DFT results

P_W substitutional defect at the (114) symmetric [1-10]-tilt grain boundary in C11b WSi2, most stable site, one solute atom per 0.82 nm² / r²SCAN / shortest P-Si distance from the solute 2.22 Å / shortest P-W distance from the solute 2.60 Å / Bader charge of the P solute -1.28 e / Voronoi volume of the P solute 14.0 Å³
P substitution for Ni at the (011) TB in MnP-type NiSi, most stable site, one solute atom per 0.66 nm² / r²SCAN / shortest P-Si distance from the solute 2.26 Å / shortest P-Ni distance from the solute 2.37 Å / Bader charge of the P solute -1.47 e / Voronoi volume of the P solute 12.5 Å³